Computed values

Calculations on the neutral Te_{Pt} defect in PtSeTe [P3m1] (27-atom cell) with DFT (PBEsol) (remark: doubtful) yield a N(E) within ~0.4 eV of EF of 0.364 states/eV per atom.

Calculations on Bi substituting for Se in RuTeSe [Pmn21] (1 in 8) with DFT (PBE) yield a computed widest gap in the density of states around EF of 0.212 eV and a computed gap between the highest occupied and lowest unoccupied levels of 0.000 eV.

With DFT-LDA, we obtain for the (11-20) surface plane of wurtzite gallium phosphide [P6_3mc] (9.6 Å film) a valence band maximum below the vacuum level of 5.66 eV. In experiments on GaP (F-43m), the ionisation energy is 6 eV (approximate).

With r²SCAN+D3(BJ), we obtain for Sn3SeS5 [R3] a computed VBM–CBM gap of 1.33 eV.

With DFT-LDA, we obtain for a free-standing 2D crystal of 3R-niobium disulfide (2 layers) a N(E) within ~0.2 eV of EF of 0.903 states/eV per atom.

Calculations on the (10-10) surface plane of TaNb2N3 [R32] (8.9 Å film) with PET-MAD-S 1.6 (machine-learned potential) yield an E_surf of 3.38 J/m^2.

With PBE+D3(BJ), we obtain for WMoS2Te2 [Pm] an atomic volume of 21.3 Å3/atom.

With rev-vdW-DF2, we obtain for a film with its surfaces parallel to the (001) planes of tin selenide (about 12 Å thick) a valence band maximum below the vacuum level of 4.40 eV.

With r2SCAN meta-GGA, we obtain for the (100) surface plane of TiTaGe2Si2 [C2] (10.6 Å film) a computed VBM–CBM gap of 0.00 eV.

With DFT (PBEsol), we obtain for the (0001) surface plane of β-silicon nitride (4.4 Å film) a valence band maximum below the vacuum level of 5.85 eV.

With DFT (PBEsol), we obtain for the (001) surface of HfGeO4 [I41/a] (10.5 Å film) a mean distance to the closest neighbouring atom of 1.844 angstrom, a film thickness t from the outermost nuclear positions of 9.668 angstrom and a shortest interatomic distance of 1.791 angstrom.

With DFT (PBE), we obtain for the (11-20) surface plane of NiAl7 [P-6m2] (5.7 Å film) (remark: doubtful) a N(E) within ~0.2 eV of EF of 0.446 states/eV per atom.

Calculations on the neutral S_{Se} defect in W4S7Se [P3m1] (48-atom cell, from the pure elements) with MACE-MPA-0+D3(BJ) (machine-learned potential) yield a ΔEf of -0.61 eV.

Calculations on W2CrMoO12 [Amm2] with PBE+U (remark: doubtful: it includes the strain energy of another functional's geometry) yield an energy of mixing ΔE_mix (reference states: WMoO6 and WCrO6, both in space group Pmm2) of 9.261 meV per atom.

Calculations on the (100) surface of TaNiSi2 [Pmn21] (6.1 Å film) with r2SCAN meta-GGA yield a N(E) within ~0.2 eV of EF of 0.523 states/eV per atom.

Calculations on the (11-20) surface of CdIn4As4S [R3m] (8.7 Å film) with PBE+D3(BJ) yield an E_vac − E_CBM of 4.17 eV.

With r2SCAN meta-GGA, we obtain for the Sb_{Cd} defect in defect chalcopyrite CdAl2Te4 (1 in 5) a total spin moment per cell of 0.999 μ_B and a largest atomic spin magnetic moment of 0.224 μ_B.

With revPBE, we obtain for the (010) surface plane of Mn2CoNiP2 [P2_1/m] (5.1 Å film) a magnetization M of 1.05 μB/atom.

With PBE+D3(BJ), we obtain for a sheet of H2CuSO5 [P-1] (2 layers) (remark: doubtful) a me* of 2.98 mₑ.

Calculations on InAlO3 [R3m] with DFT (PBEsol) yield a static dielectric constant ε0 of 10.2.

Calculations on Co3Fe [Pm-3m] with DFT (PBEsol) yield a magnetization M of 1.86 μB/atom.

Calculations on a neutral Cu vacancy in 2H-GaCuO2 [P63/mmc] (32-atom cell, from the pure elements) with SevenNet-l3i5 (machine-learned potential) yield a ΔEf of 0.69 eV.

With DFT (PBE), we obtain for Zr3SiO8 [Cmmm] a computed widest gap in the density of states around EF of 2.509 eV and a computed gap between the highest occupied and lowest unoccupied levels of 2.509 eV.

With HSEsol, we obtain for a neutral N vacancy (site 7 of 8) in Sn2Ge3SiN8 [Pm] (28-atom cell) (remark: doubtful: the moment doesn't fit the electron count, so bands are partly filled on this k-mesh) a computed widest gap in the density of states around EF of 1.400 eV, a computed gap between the highest occupied and lowest unoccupied levels of 0.000 eV, a total spin moment per cell of 0.738 μ_B and a largest atomic spin magnetic moment of 0.137 μ_B.